Compound & Symmetry & Theory & Lowest optical phonon at the zone centre (negative if imaginary) [cm⁻¹] \\
\hline
Ni2La3Si3 & Cmcm & GGA-PBEsol & 45.58 \\
Co2Ni8Zn & C2/m & GGA-PBEsol & 154.0 \\
InAgAu2Co & P3m1 & PET-OMat-S (machine-learned potential) & 56.86 \\
Ta2AlO6 & P42/mnm & MACE-MPA-0 (machine-learned potential) & 54.77 \\
Cu5Zn2Al & I4/mmm & GGA-PBEsol & 130.7 \\
Ga2Ru2Sc & P4/mbm & MACE-MPA-0 (machine-learned potential) & 18.59 \\
SnNiPdZr & F-43m & GGA-PBEsol & 83.51 \\
BaPtPdAl2 & Cmme & MACE-MPA-0 (machine-learned potential) & 62.27 \\
HfTaNb & P3m1 & GGA-PBEsol & 90.56 \\
MoCoNi2 & Cmcm & MACE-MPA-0 (machine-learned potential) & 115.3 \\
AsSeCl & P63mc & rVV10 & 27.08 \\
FrZnAs & P-6m2 & GGA-PBEsol & 52.58 \\
PbInBa2P & P2_1/m & GGA-PBEsol & 26.90 \\
FeIrGa & P-62m & GGA-PBEsol & 66.03 \\
Hf5SSe8Te & Cm & PET-MAD-S 1.6+D3(BJ) (machine-learned potential) & 48.63 \\
W5Ta2 & R-3m & EAM (force field) & 116.9 \\
Ir2LaGeP & P4/nmm & PET-OMat-S (machine-learned potential) & 62.45 \\
V2RhGa & I4/mmm & GGA-PBEsol & 154.8 \\
inverse Heusler CoFe2Ge & - & GGA-PBEsol & 217.9 \\
SnSi2Ge3 & Cmc2_1 & SevenNet-0 (machine-learned potential) & 42.68 \\
HgCd4O5 & I4/m & SevenNet-0 (machine-learned potential) & 74.04 \\
GaCu2Ca2 & C2/c & GGA-PBEsol & 83.73 \\
Rh2AgZn3 & P4/mmm & SevenNet-0 (machine-learned potential) & 59.53 \\
NiPd2Pt2Fe5 & P4mm & EAM (force field) & 50.11 \\